First-principles data

Within r²SCAN, orthorhombic erbium silver selenide (ErAgSe₂) (P2₁2₁2₁, No. 19) (remark: 4f moments left out) is found to have a net magnetization of 0.00 μB/atom. hexagonal intermetallic CaZn₅ (P6/mmm, No. 191) was studied in r2SCAN+rVV10, where its volume equals 16.8 Å^3/atom. Within r2SCAN+rVV10, the (100) surface of Gd3Pd4Si4 (Immm) is found to have a surface formation energy of 1.59 J m-2. Within r²SCAN, triclinic In₃AsSe₆ (P1̄, No. 2) is found to have a calculated E_gap of 1.07 eV. Within r2SCAN+D4, TbBiTe3 (R3m) is found to have a modulus of rigidity (G) of 18 GPa and an E of 44 GPa. Within r²SCAN, the (110) surface of Heusler Zn₂AuAg is found to have a vacuum work function of 4.72 eV. The (101̄0) surface of hexagonal intermetallic Zr₅Ir₃ (P6₃/mcm, No. 193) was studied in r²SCAN, where its surface formation energy equals 1.92 J m-2. Within r2SCAN+rVV10, monoclinic platinum chromium oxide (PtCr₂O₈) (C2/m, No. 12) is found to have a formation enthalpy of -1.39 eV per atom. Within r²SCAN, the (010) surface of Mn4Fe3Al (Pmmm) is found to have a surface formation energy of 1.99 J m-2. The (100) surface of manganochromite (Cr₂MnO₄) was studied in r²SCAN (remark: on (100), next to Cr), where its activation barrier E_a for H₂(ads) dissociation calculated with the r2SCAN functional equals 2.64 eV, its r2SCAN H₂(g) dissociative chemisorption barrier equals 2.47 eV, its r2SCAN energy of H₂ fragments coadsorbed on neighboring sites equals 2.10 eV and its r²SCAN transition state energy for dissociative chemisorption of H₂ equals 2.47 eV. triclinic calcium aluminum molybdenum oxide (Ca₃Al₈MoO₁₆) (P1, No. 1) was studied in r²SCAN (remark: the magnetic order is undecided), where its net magnetization equals 0.14 μB/atom. Within r2SCAN, against HSE06's band edges, a Zn_In center in cubic In₄GeS₄ (Pa3̄, No. 205) is found to have an acceptor ionization energy of 0.61 eV, an ionisation energy of the defect's deepest level with respect to the closer band edge of 0.61 eV, a defect emission peak energy of 0.74 eV and a classical barrier for nonradiative carrier capture of 0.20 eV. Within r2SCAN+rVV10, Y3ScO6 (Ia-3) is found to have a net magnetization of 0.00 μB/atom. Within r²SCAN, the (511) surface of monoclinic copper germanide (Cu₁₃Ge₂) (C2/m, No. 12) is found to have a surface formation energy of 1.30 J m-2. The (100) surface of tetragonal strontium nickel molybdenum oxide (Sr₂NiMoO₆) (I4/m, No. 87) was studied in HSE06, as a correction to r2SCAN+U+rVV10 (remark: about 0.7 eV less on a face of like energy), where its ionization energy (HSE06) equals 6.92 eV and its hybrid-functional (HSE06) electron affinity at the most stable facet equals 3.51 eV. Within r²SCAN, the (211) surface of La2MgNi2 (P4/mbm) (no spin) is found to have a surface formation energy of 0.93 J m-2. NaCu6O8 (Fm-3m) was studied in r²SCAN, where its net magnetization equals 0.20 μB/atom. tetragonal GaCu₂BSe₄ (I4̄, No. 82) was studied in HSE, where its calculated E_gap equals 2.16 eV. The (100) surface of cubic europium hydride (EuH) (Fm3̄m, No. 225) was studied in r²SCAN, where its vacuum work function equals 2.98 eV. PdGeTe (Pca21) was studied in r²SCAN, where its volume equals 21.2 Å^3/atom. trigonal rubidium aluminum molybdenum oxide (RbAlMo₂O₈) (P3̄m1, No. 164) was studied in r2SCAN+rVV10, where its formation enthalpy equals -2.46 eV per atom. cubic intermetallic Y₅Mg₂₄ (I4̄3m, No. 217) was studied in r²SCAN, where its formation energy E_f of the most favorable swap defect between two different elements equals 0.31 eV. tetragonal Zr₂As₃Se (P4mm, No. 99) was studied in r2SCAN+rVV10, where its incompressibility equals 120 GPa. tetragonal cesium silver fluoride (Cs₃Ag₂F₆) (I4/mmm, No. 139) was studied in r2SCAN+rVV10, where its incompressibility equals 45 GPa. Within r²SCAN, In2AsSe (P4/mmm) is found to have an incompressibility of 67 GPa. Within evGW0 from r2SCAN, monoclinic scandium oxide (ScO₂) (C2/m, No. 12) is found to have a minimum direct band gap (evGW0) of 6.57 eV. tetragonal erbium copper germanide (ErCu₂Ge₂) (I4/mmm, No. 139) was studied in r²SCAN (remark: 4f levels left out), where its calculated E_gap equals 0.00 eV. monoclinic lanthanum scandium indium selenide (LaSc₇In₈Se₁₆) (C2/m, No. 12) was studied in r²SCAN, where its modulus of rigidity (G) equals 24 GPa and its E equals 60 GPa. tetragonal sodium lanthanum silver telluride (NaLa₂Ag₃Te₈) (P4mm, No. 99) was studied in r2SCAN+rVV10, where its incompressibility equals 39 GPa. Within HSE, monoclinic Ba₃In₂As₄O₁₆ (P2₁/c, No. 14) is found to have a net magnetization of 0.00 μB/atom. triclinic barium zirconium nitride (Ba₄ZrN₄) (P1̄, No. 2) was studied in r²SCAN, where its calculated E_gap equals 1.30 eV. Within r²SCAN, the (201) surface of triclinic lanthanum scandium aluminum oxide (La₈Sc₇AlO₂₄) (P1̄, No. 2) is found to have an ionization energy of 5.96 eV.